Computed values

SnZn3Se4 (I-42m) by r²SCAN => hole eff. mass (directional harmonic avg.) 0.640 mₑ
In2YNaBr6 (R3) by r2SCAN+rVV10 => hole eff. mass (directional harmonic avg.) 1.899 mₑ
Na2CsAs (R-3m) by MS-PBEl => hole eff. mass (directional harmonic avg.) 0.317 mₑ
PbLi2GeS3Se (Cm) by PBEsol (remark: doubtful) => hole eff. mass (directional harmonic avg.) 0.703 mₑ
Al3InS2Se4 (P1) by LDA => hole eff. mass (directional harmonic avg.) 0.556 mₑ, energy relative to the composition-weighted average of Al2SSe2 and In2SSe2 in their Cc forms 0.765 meV atom⁻¹
rock-salt CsF (Fm-3m), +2.25% biaxial strain in the (001) plane by r2SCAN+SOC => hole eff. mass (directional harmonic avg.) 1.888 mₑ
Ba2CN2Cl2 (C2/m) by PBEsol (remark: doubtful) => hole eff. mass (directional harmonic avg.) 4.995 mₑ
CdSr2PAs (P21/m) by TASK => hole eff. mass (directional harmonic avg.) 0.338 mₑ